First-principles data

compound; symmetry; case; functional; remark; result
Cd4SSe2Te; I-42m; (100) surface, 9.2 Å film; PBEsol; doubtful: the cell's symmetry or starting geometry may have kept it from a lower structure; electron affinity 4.32 eV
orthorhombic-II HfO₂; -; W_Hf defect, 1 of 8 replaced; r2SCAN; doubtful; largest spin moment on one atom 1.022 μB
Zr₃TaS₈; R3̄m; 2D slab, number of layers: 2; BEEF-vdW; -; theoretical band gap 0.00 eV
Ba₃TaN₃; Cmcm; -; PBEsol; -; mean electron effective mass 0.33 electron masses
Hf2ZrSe6; C2/m; sheet, 2 layers; r2SCAN+rVV10; -; theoretical band gap 0.81 eV
ZrSnSe3Te; Cc; -; rev-vdW-DF2; doubtful: the cell and its end members may not have kept one structure; energy of mixing from Zr2Se3Te and Sn2Se3Te in the Cc structure 32.21 meV/atom
Hf4TeSe3; C2; -; PBEsol; -; formation energy -1.09 eV per atom
In₃Te₂; -; (112̄0)-oriented film, approximately 9 Å thick; r2SCAN; -; work function 4.29 eV
Ta₃GaC; Cmcm; Mo_Ta defect (15-fold site), 1 of 18 replaced; r2SCAN; -; substitution energy 0.74 eV
VSe; P63/mmc; P substituting for V, 1 in 18; r2SCAN; not the ground state; "density of states within about 0.4 eV of the Fermi level 0.212 states/eV per atom; spin polarisation near the Fermi level 48.03 %; net spin moment of the cell 49.85 μB; largest spin moment on one atom 2.667 μB"
BaLaAl₂Ge₂; P3̄m1; -; PET-OMAD-S (machine-learned potential); -; bulk modulus 54 GPa
B6P2AsSb3; P3m1; neutral Sb interstitial, 48-atom cell, from the pure elements; SOGGA; doubtful: it includes the strain energy of another functional's geometry; formation energy 5.79 eV